Calculated properties

At the TASK level, Cu2MnSiSSe3 (Cm) shows a net magnetic moment of 0.62 μB/atom.
At the SevenNet-0 (machine-learned potential) level, Cr4Al23 (P63/mmc) shows a formation energy of -0.15 eV/atom.
According to r2SCAN, Sc3Ga2N5 (I-4m2) (on the lattice of In3Ga2N5) has a mean distance to the nearest neighbour of 2.069 Å and a mean distance from the Sc site to its 4 nearest neighbours of 2.124 Å.
At the SOGGA level, Ni8As2P (C2/m) (remark: doubtful: it includes the strain energy of another functional's geometry) shows a formation energy of -0.37 eV/atom.